Computed values

With r2SCAN+rVV10, we obtain for a surface O atom (bonded to 2 Ta, and to Ti of the adsorbate; 2.6 Å below the adsorbate-free surface's top heavy atom) beside the adsorbed product of the step O-H* + Ti(OiPr)4 → O-Ti(OiPr)3* + iPrOH on amorphous Ta₂O₅ with a surface OH density of 4.7 nm⁻² (adsorbate coverage of 0.79 per nm²) (remark: one small patch, and a learned potential made the glass; the surface is metastable, as it has a lower form; the product may have lower forms) a shortest bond length O-Ta of 1.82 Å, a longest bond length O-Ta of 2.24 Å and a bond length O-Ti (to the adsorbate) of 2.23 Å.
Calculations on an O atom (bonded to 3 Ta of the surface) of reacted OH (split into O (on Ta) and H (on Ta)) on adsorbate-free Ta(110) (adsorbate coverage of 0.81 per nm²) with r2SCAN+rVV10 (remark: other products may be lower) yield a shortest bond length O-Ta (to the surface) of 2.01 Å, a longest bond length O-Ta (to the surface) of 2.06 Å and a height above the adsorbate-free surface's top heavy atom of 1.1 Å.